First-principles data

- In4 S9 Sb2 [P2₁/m], (101) facet: r2SCAN+rVV10 ionization potential 5.45 eV
- Cu3VSe4 [P-43m], Ni on Cu's site: the study of a defect (r2SCAN, along one configuration coordinate) RT width of the acceptor PL band 0.14 eV
- Be1 Cd1 Se2 [P4̄m2], (112) facet: r2SCAN+rVV10 ionization potential 5.91 eV
- orthorhombic Bi₂Se₃ [Pnma], phosphorus dopant on a selenium site (PSe): the study of a defect (r2SCAN+rVV10, against HSE06's band edges) defect formation energy E_f (E_F at midgap, most favorable chemical potentials) 0.89 eV, ΔH_f of the defect at E_F = E_VBM + E_g/2 on its energetically preferred site, in its most favorable growth limit 0.89 eV